{"compound": "monoclinic HfO2", "space_group": "P21/c", "system": "Cd on Hf's site, net spin 1 μB at charge +1 and 0 μB at charge 0", "method": "HISS + one-dimensional multiphonon theory with HSE06 coupling", "remark": "the same atoms are lower as another defect; the carrier changes its orbital on the way; the host also self-traps holes; from an extrapolated curve; near or past the s-wave limit, so it only shows fast capture; such values missed their lab check badly, and real capture can be far faster", "direct multiphonon hole capture cross-section at 300 K, charge state 0 [cm²]": 3.6e-14}
{"compound": "β-Si3N4", "space_group": "P63/m", "system": "Rh on Si's site, net spin 1 μB at charge 0 and 2 μB at charge -1", "method": "HSE06 + one-dimensional multiphonon theory", "remark": "from an extrapolated curve; other routes probably dominate; such values missed their lab check badly, and real capture can be far faster", "direct multiphonon hole capture cross-section at 300 K, charge state -1 [cm²]": 7.5e-19, "direct multiphonon hole capture cross-section at 150 K, charge state -1 [cm²]": 7.4e-19, "direct multiphonon hole capture cross-section at 450 K, charge state -1 [cm²]": 1.4e-18, "hole capture coefficient C_p at 300 K by direct multiphonon capture, initial charge state -1 [cm³/s]": 8.7e-12, "E_a of the hole-capture cross-section σ_p(T) around 300 K (initial charge state q = -1) [eV]": 0.02}
{"compound": "alpha-quartz SiO2", "space_group": "P3221", "system": "interstitial K, net spin 1 μB at charge 0 and 0 μB at charge -1, in a metastable form at charge -1", "method": "r²SCAN + one-dimensional multiphonon theory with HSE06 coupling", "remark": "one charge is never the lowest (negative U); near or past the s-wave limit, so it only shows fast capture; such values missed their lab check badly, and real capture can be far faster", "direct MPE electron capture cross section at 300 K (initial charge 0) [cm²]": 3e-16}
{"compound": "zinc blende InP", "space_group": "#216", "system": "gallium incorporated on the phosphorus sublattice (GaP), overall spin moment 3 μB when the defect charge is +1, 2 μB when it is 0", "method": "DD-r²SCAN + one-dimensional multiphonon theory with HSE06 coupling", "remark": "the same atoms are lower as another defect; the spin is unsure; from an extrapolated curve; other routes probably dominate; such values missed their lab check badly, and real capture can be far faster", "direct MPE electron capture cross section at 300 K (initial charge +1) [cm²]": 7.8e-22}
{"compound": "InGaZnO4", "space_group": "P2/m", "system": "Au on Ga's site, with its cations ordered, net spin 0 μB at charge 0 and 1 μB at charge -1", "method": "DD-r²SCAN + one-dimensional multiphonon theory with HSE06 coupling", "remark": "other routes probably dominate; such values missed their lab check badly, and real capture can be far faster", "direct multiphonon hole capture cross-section at 300 K, charge state -1 [cm²]": 7.1e-24}
{"compound": "HfZrO4", "space_group": "Pc", "system": "Mn on Hf's site, net spin 2 μB at charge +1 and 3 μB at charge 0", "method": "HSE06 + one-dimensional multiphonon theory", "remark": "the spin is unsure; may be a broken-symmetry spin state; the host also self-traps holes; such values missed their lab check badly, and real capture can be far faster", "direct multiphonon hole capture cross-section at 300 K, charge state 0 [cm²]": 7.5e-15, "direct multiphonon hole capture cross-section at 150 K, charge state 0 [cm²]": 1.1e-14, "direct multiphonon hole capture cross-section at 450 K, charge state 0 [cm²]": 5.7e-15, "hole capture coefficient C_p at 300 K by direct multiphonon capture, initial charge state 0 [cm³/s]": 5.5e-08, "E_a of the hole-capture cross-section σ_p(T) around 300 K (initial charge state q = 0) [eV]": -0.02}
{"compound": "beta-Ga2O3", "space_group": "C2/m", "system": "C on O's site, on the O site with 4 Ga neighbours at a mean 2.01 Å, net spin 1 μB at charge -1 and 0 μB at charge -2, in a metastable form at charge -1", "method": "DD-r²SCAN + one-dimensional multiphonon theory with HSE06 coupling", "remark": "other routes probably dominate; such values missed their lab check badly, and real capture can be far faster", "direct MPE electron capture cross section at 300 K (initial charge -1) [cm²]": 1.1e-20}
{"compound": "4H-SiC", "system": "tantalum interstitial defect (Ta_i), overall spin moment 1 μB when the defect charge is 0, 0 μB when it is -1", "method": "r²SCAN + one-dimensional multiphonon theory with HSE06 coupling", "remark": "such values missed their lab check badly, and real capture can be far faster", "direct MPE electron capture cross section at 300 K (initial charge 0) [cm²]": 1.5e-15}
{"compound": "α-Al2O3", "space_group": "#167", "system": "rhodium interstitial defect (Rh_i), N↑ − N↓ equivalent to 0 μB at q = +3 and 1 μB at q = +2, higher-lying local minimum at q = +2", "method": "r²SCAN + one-dimensional multiphonon theory with HSE06 coupling", "remark": "from an extrapolated curve; other routes probably dominate; such values missed their lab check badly, and real capture can be far faster", "direct MPE electron capture cross section at 300 K (initial charge +3) [cm²]": 1.4e-21}
{"compound": "diamond cubic Si", "space_group": "Fd-3m", "system": "Zn on Si's site, net spin 1 μB at charge -1 and 0 μB at charge -2", "method": "DD-r²SCAN + one-dimensional multiphonon theory with HSE06 coupling", "remark": "the carrier changes its orbital on the way; this level is far from its measurements; other routes probably dominate; such values missed their lab check badly, and real capture can be far faster", "direct MPE electron capture cross section at 300 K (initial charge -1) [cm²]": 7.5e-20}
{"compound": "rutile TiO2", "space_group": "#136", "system": "silver incorporated on the titanium sublattice (AgTi), overall spin moment 0 μB when the defect charge is +1, 1 μB when it is 0", "method": "HISS + one-dimensional multiphonon theory with HSE06 coupling", "remark": "the same atoms are lower as another defect; depends on the cell's size; the host also self-traps holes; other routes probably dominate; such values missed their lab check badly, and real capture can be far faster", "direct multiphonon hole capture cross-section at 300 K, charge state 0 [cm²]": 2.7e-18}
{"compound": "diamond-cubic Ge", "space_group": "#227", "system": "silicon–nitrogen defect pair (SiGe–NGe), overall spin moment 1 μB when the defect charge is 0, 0 μB when it is -1", "method": "DD-r²SCAN + one-dimensional multiphonon theory with HSE06 coupling", "remark": "the carrier changes its orbital on the way; from an extrapolated curve; such values missed their lab check badly, and real capture can be far faster", "direct MPE electron capture cross section at 300 K (initial charge 0) [cm²]": 1.9e-14}
{"compound": "alpha-GaN", "system": "platinum interstitial defect (Pt_i), overall spin moment 1 μB when the defect charge is +1, 0 μB when it is 0", "method": "HSE06 + one-dimensional multiphonon theory", "remark": "other routes probably dominate; depends on where the coupling is taken; such values missed their lab check badly, and real capture can be far faster", "direct MPE electron capture cross section at 300 K (initial charge +1) [cm²]": 3.1e-23, "direct MPE electron capture cross section at 150 K (initial charge +1) [cm²]": 2.3e-24, "direct MPE electron capture cross section at 450 K (initial charge +1) [cm²]": 3.4e-22, "C_n (300 K, direct multiphonon capture, defect charge q = +1 before capture) [cm³/s]": 8.1e-16, "thermal activation energy of σ_n near 300 K, electron capture at q = +1 [eV]": 0.14}
{"compound": "monoclinic ZrO2", "space_group": "P21/c", "system": "S on O's site, on the O site with 3 Zr neighbours at a mean 2.09 Å, net spin 1 μB at charge +5 and 0 μB at charge +4, in a metastable form at charge +4", "method": "DD-r²SCAN + one-dimensional multiphonon theory with HSE06 coupling", "remark": "it has rearranged away from the named sites; one charge is never the lowest (negative U); an unsure charge correction; the host also self-traps holes; the repulsion is overstated; such values missed their lab check badly, and real capture can be far faster", "direct multiphonon hole capture cross-section at 300 K, charge state +4 [cm²]": 1e-24}
{"compound": "w-AlN", "system": "carbon incorporated on the nitrogen sublattice (CN), overall spin moment 1 μB when the defect charge is 0, 0 μB when it is -1", "method": "r²SCAN + one-dimensional multiphonon theory with HSE06 coupling", "remark": "this level is far from its measurements; from an extrapolated curve; other routes probably dominate; near or past the s-wave limit, so it only shows fast capture; such values missed their lab check badly, and real capture can be far faster", "direct multiphonon hole capture cross-section at 300 K, charge state -1 [cm²]": 3.1e-14}
{"compound": "CuAu-I ordered InGaAs2", "system": "Tc dopant on a Ga site, net spin 1 μB at charge +1 and 0 μB at charge 0", "method": "DD-r²SCAN + one-dimensional multiphonon theory with HSE06 coupling", "remark": "other routes probably dominate; such values missed their lab check badly, and real capture can be far faster", "direct MPE electron capture cross section at 300 K (initial charge +1) [cm²]": 6.5e-24, "direct multiphonon hole capture cross-section at 300 K, charge state 0 [cm²]": 1.8e-20}